Calculated properties

| crystal | symmetry | functional | net magnetic moment μ [μ_B/atom] |
|---|---|---|---|
| rocksalt PbPo | - | r2SCAN+rVV10 | 0.0 |
| hexagonal LaRh3Si2 | No. 191 | DFT-PBEsol | 0.0 |
| Cr2SbO6 | C2/m | r2SCAN+U | 0.6 |
| rhombohedral FeV(BO3)2 | No. 148 | DFT-PBE | 0.3 |
| monoclinic NaAgHgCl5 | No. 9 | r2SCAN+rVV10 | 0.0 |
| monoclinic RbCrCl3 | No. 12 | DFT-r2SCAN | 0.0 |
| W3Fe3C | Fd-3m | DFT-r2SCAN | 1.1 |
| Ca2Fe2O5 | Ima2 | r2SCAN+U | 0.0 |
| triclinic VSb2O6(OH) | No. 2 | r2SCAN+U | 0.0 |
| orthorhombic Na3AgO2 | No. 72 | DFT-r2SCAN | 0.0 |
| rhombohedral Tl3La2Cl15 | No. 155 | r2SCAN+rVV10 | 0.0 |
| monoclinic BaRu2O5Cl2 | No. 5 | DFT-r2SCAN | 0.0 |